Calculated properties

Te2SeO7 (space group Pmn21), sheet, 2 layers by r²SCAN+D3(BJ) → electron effective mass 1.32 m_e
IrSbP (space group P21/c) by r2SCAN → electron effective mass 1.42 m_e
HgVO3 (mercury vanadium oxide) (space group P-1) by TASK → electron effective mass 1.40 m_e
Cs6KNaS4 (cesium potassium sodium sulfide) (space group I-42m) by PBEsol → electron effective mass 0.35 m_e
ZrSnPtSe6 (zirconium tin platinum selenide) (space group Cm) by MS1 → electron effective mass 0.76 m_e
Sr2LaTaO6 (strontium lanthanum tantalum oxide) (space group C2/m) by LDA → electron effective mass 0.75 m_e
BeNaAgSiSe4 (space group I-4) by HSE06 → electron effective mass 0.20 m_e
Sn2HfF8 (tin hafnium fluoride) (space group C2/m) by r²SCAN+rVV10 (remark: doubtful) → electron effective mass 1.04 m_e
Zn3STe2 (space group Imm2) by HISS → electron effective mass 0.16 m_e
HfNiGe (hafnium nickel germanide) (space group F-43m) by HSE06 → electron effective mass 0.47 m_e
Cu2SnCl6 (copper tin chloride) (space group R-3) by vdW-DF-cx → electron effective mass 0.32 m_e
HfSn2PtSe8 (hafnium tin platinum selenide) (space group Cm) by r²SCAN+D3(BJ) → electron effective mass 0.52 m_e
hafnium germanate (space group P21212) by MS0 → electron effective mass 0.44 m_e
Li2TeCl6 (space group P-31m) by r²SCAN+D3(BJ)-ATM → electron effective mass 1.12 m_e
ordered MgTe0.5S0.5 (space group Cm) by r2SCAN → electron effective mass 0.29 m_e
CrAsTe (space group P213) by r2SCAN → electron effective mass 1.66 m_e
LiAuHg4In2S8 (space group Pm) by r2SCAN → electron effective mass 0.22 m_e
La5YC3Se3 (space group Cm) by HSE06 → electron effective mass 0.36 m_e
Ca3MoO6 (calcium molybdenum oxide) (space group R-3) by r2SCAN → electron effective mass 1.83 m_e
RaBi2O6 (space group C2/m) by PBEsol → electron effective mass 0.38 m_e
BiAsSe3 (space group R3m) by LDA → electron effective mass 0.20 m_e
GaAl4As2Sb3 (space group I-4m2) by HISS (remark: doubtful) → electron effective mass 0.28 m_e
Cd3Zn2S3Te2 (space group I-4m2) by r2SCAN → electron effective mass 0.13 m_e
Al3Sc6InGa2N12 (space group P-1) by rev-vdW-DF2 (remark: doubtful: the cell isn't fully relaxed) → electron effective mass 0.46 m_e
WSSe (space group Pm), sheet, 1 layer by HSE06+D3(BJ) → electron effective mass 0.31 m_e
YSiTe3 (space group P-31m), 2D sheet, 1-layer by rVV10 → electron effective mass 0.39 m_e